Simulation summary

Q: What does r²SCAN give for a (111) slab of CaAu$_{3}$Ga (Pa$\bar{3}$, no. 205) (terminated by 3 Au over 3 Ca)?
A: The Δz of surface Au (positive away from the slab center) is -0.38 angstrom.

Task: estimate the r²SCAN result for a (100) slab of LaCoZn$_{2}$ (Cmcm, no. 63) (terminated by LaCoZn$_{2}$ over LaCoZn$_{2}$).
Answer: Δz of surface La (positive away from the slab center) 0.03 angstrom, Δz of surface Co (positive away from the slab center) -0.27 angstrom and Δz of surface Zn (positive away from the slab center) -0.10 angstrom

Q: What does r²SCAN give for a (001) slab of Sr$_{2}$Sb$_{2}$O$_{2}$S$_{3}$ (C2/m, no. 12) (terminated by a half layer of S over Sb)?
A: The Δz of surface S (positive away from the slab center) is -0.05 angstrom.

Task: estimate the r²SCAN result for a (10$\bar{1}$2) slab of Ca$_{6}$GaN$_{5}$ (P6$_{3}$/mcm, no. 193) (terminated by Ca over N, Ca and CaN).
Answer: Δz of surface Ca (positive away from the slab center) -0.07 angstrom

Task: estimate the r²SCAN result for a (110) slab of antiperovskite Ti$_{3}$InC (terminated by a half layer of Ti over TiInC).
Answer: Δz of surface Ti (positive away from the slab center) -0.16 angstrom

Q: What does r²SCAN give for a (001) slab of PrCuSn$_{2}$ (Cmcm, no. 63) (terminated by PrCuSn$_{2}$ over PrCuSn$_{2}$)?
A: The Δz of surface Pr (positive away from the slab center) is -0.26 angstrom and the Δz of surface Cu (positive away from the slab center) is -0.24 angstrom.

Q: What does r²SCAN give for a (100) slab of YB$_{2}$C (Pbam, no. 55) (terminated by C over B)?
A: The Δz of surface C (positive away from the slab center) is -0.31 angstrom.

Task: estimate the r²SCAN result for the (11-20) surface of Sr3LaRhO6 (R-3c) (ending in 2 Sr over 2 O).
Answer: Δz of surface Sr (positive away from the slab center) -0.23 angstrom

Task: estimate the r2SCAN+U result for a (01$\bar{1}$2) slab of delafossite copper(I) ferrite (terminated by O over CuFe).
Answer: Δz of surface O (positive away from the slab center) -0.09 angstrom

Task: estimate the r2SCAN+rVV10 result for a (10$\bar{1}$7) slab of As$_{2}$Te$_{2}$S (R$\bar{3}$m, no. 166) (terminated by Te over As).
Answer: Δz of surface Te (positive away from the slab center) 0.21 angstrom

Task: estimate the r²SCAN result for a (021) slab of Sc$_{2}$Zn$_{3}$ (Cmcm, no. 63) (terminated by ScZn over Zn).
Answer: Δz of surface Sc (positive away from the slab center) -0.29 angstrom and Δz of surface Zn (positive away from the slab center) -0.15 angstrom

Q: What does r²SCAN give for a (11$\bar{2}$0) slab of La$_{3}$CuSnS$_{7}$ (P6$_{3}$, no. 173) (terminated by La over La and 2 S)?
A: The Δz of surface La (positive away from the slab center) is -0.28 angstrom.